Computed values

formula & system & method & remark & ΔE$_{rel}$ at q = -1, initial geometry q = -2 [eV] & Huang–Rhys factor S for relaxation in charge state -1 from the geometry of charge state -2 & effective phonon energy ħΩ in charge state -1, along the -1/-2 configuration coordinate [meV] & ΔE$_{rel}$ at q = -2, initial geometry q = -1 [eV] & Huang–Rhys factor S for relaxation in charge state -2 from the geometry of charge state -1 & effective phonon energy ħΩ in charge state -2, along the -1/-2 configuration coordinate [meV] \\
\hline
monoclinic HfO$_2$ & vacancy on the hafnium sublattice, spin state with total moment 1 μB for defect charge -1 and 0 μB for defect charge -2, metastable form of the defect at charge -1 & DD-r²SCAN & one charge is never the lowest (negative U); such values missed their lab check & 1.61 & 59 & 24 & 1.67 & 54 & 28 \\